- non-crystalline Zn₂SiO₄, reaction Zn-O + H2O → Zn-OH + H-O of one molecule with one Zn-O bond, at one 1.88 Å bond picked for a low transition state, with the attacked Zn bonded to 5 O, and the leaving O to 1 Si and 1 Zn at an angle of 145° to the bond, before the molecule comes: r2SCAN+rVV10 (remark: a learned potential made the glass) Bader charge of the attacked Zn 1.37 e, Bader charge of the leaving O -1.51 e